substitutional V on the W site in amorphous W50Si20N30 (mean across local environments, one per site) was studied in r2SCAN meta-GGA (remark: not checked against measurements; a learned potential made the glass; sites were chosen for an easy hop of the host's atom), where its solute–vacancy binding energy for an adjacent W vacancy (positive = attraction) equals 0.10 eV and its ΔQ relative to W self-diffusion (ΔEm − Eb, vacancy mechanism, Eb > 0 for attraction) equals -0.36 eV.
Ga on W's site in amorphous W36Si14N50 (mean over sites) was studied in PBEsol on r2SCAN geometries (remark: not checked against measurements; a learned potential made the glass; only 1 site gave a value; sites were chosen for an easy hop of the host's atom), where its solute–vacancy binding energy for an adjacent W vacancy (positive = attraction) equals 0.89 eV.